Computed values

We ran vdW-DF-cx on Ru2Co3Ga (Cmmm) (remark: doubtful: it includes the strain energy of another functional's geometry) and found that its formation energy is 0.08 eV per atom.
When Al2 Co2 Ir1 Mn2 Pt1 (P$\bar{4}$m2) is calculated with AM05, the formation energy is -0.47 eV per atom.
We ran PET-OMat-S (machine-learned potential) on P1 Si1 Te2 Ti2 (P$\bar{4}$m2) (remark: doubtful: it includes the strain energy of another functional's geometry) and found that its formation energy is -0.71 eV per atom.
We ran optPBE-vdW on Co1 Ni1 Ru2 Si4 Sr4 (Aem2) (remark: doubtful: it includes the strain energy of another functional's geometry) and found that its formation energy is -0.50 eV per atom.
We ran r2SCAN on MoZr$_5$N$_5$ (molybdenum zirconium nitride) (C2/m) and found that its formation energy is -1.50 eV per atom.
We ran PET-MAD-S 1.6 (machine-learned potential) on Au1 Cl1 I2 Rb4 (P$\bar{1}$) and found that its formation energy is -1.52 eV per atom.
When O1 P2 Ti6 (C2/m) is calculated with HSE06, the formation energy is -1.42 eV per atom.
We ran PBEsol on Hf$_3$VO$_8$ (hafnium vanadium oxide) (P$\bar{4}$m2) and found that its formation energy is -3.13 eV per atom.
When O2 Sc2 Se1 (Immm) is calculated with r2SCAN, the formation energy is -3.26 eV per atom.
We ran HSE06 on Ti$_2$CrRuN$_4$ (titanium chromium ruthenium nitride) (P$\bar{6}$m2) and found that its formation energy is -0.46 eV per atom.
We ran AM05 on scandium(III) selenide (Immm) (remark: doubtful: it includes the strain energy of another functional's geometry) and found that its formation energy is -1.21 eV per atom.
When the Hf-Zn-Ga compound Hf$_4$Zn$_2$Ga$_5$ (P2/m) is calculated with HSE06, the formation energy is -0.39 eV per atom.
We ran HSE06 on MnCrP$_2$ (manganese chromium phosphide) (P6$_3$/mmc) (remark: doubtful) and found that its formation energy is -0.34 eV per atom.
When Fe3PtPdNi7 (Fmmm) (Fmmm order with 100% unlike pairs) is calculated with PBEsol, the formation energy is -0.09 eV per atom.
When the Nb-Ru-Co compound NbRuCo$_4$ (F$\bar{4}$3m) is calculated with r2SCAN (remark: doubtful), the formation energy is -0.11 eV per atom.
When the Mn-Co-Pt-Ni compound MnCo$_2$PtNi$_4$ (P4/mmm) is calculated with r2SCAN, the formation energy is -0.10 eV per atom.